First-principles data

- InGaS2, sheet, two layers, turned 180°, S over a hollow: rev-vdW-DF2 (remark: doubtful) electron affinity 5.2 eV
- monoclinic PdNiSiGe (Pm, no. 6), (1,1) superlattice: LDA formation energy -0.4 eV per atom
- MnSO4 (Cmcm): LDA+U net magnetic moment 0.8 μB per atom
- orthorhombic InGaAsBi (Pmm2, no. 25): PBEsol volume 30 Å³ per atom
- monoclinic MnFeS2O8 (C2/m, no. 12), (1,1) superlattice: PBE+U (remark: doubtful) hole mass (harmonic mean over directions) 8.236 m_e
- tetragonal In2Ga2Sb3P (P-42m, no. 111), (2,2) superlattice: LDA calculated band gap 0.0 eV
- tetragonal CsRbBr2 (P4/mmm, no. 123), (2,2) superlattice: PBE (remark: doubtful) hole mass (harmonic mean over directions) 1.536 m_e
- monoclinic Li2Mg2BiAs (P2_1/m, no. 11), (2,2) superlattice: PET-OMat-S (machine-learned potential) bulk modulus 42 GPa
- hexagonal TaNbPb2S4 (P-6m2, no. 187), (1,1) superlattice: BLYP (remark: doubtful: it includes the strain energy of another functional's geometry) formation energy -0.8 eV per atom
- GaPO4 (C2221): LDA mean electron effective mass 0.51 electron masses
- SnZnSe2, sheet, two monolayers in the same orientation, selenium above selenium: SCAN (remark: doubtful) electron affinity 5.8 eV
- trigonal NaLiTeSe (P3m1, no. 156), (2,2) superlattice: PBEsol highest zone-centre vibration of the computed cell 245.1 cm⁻¹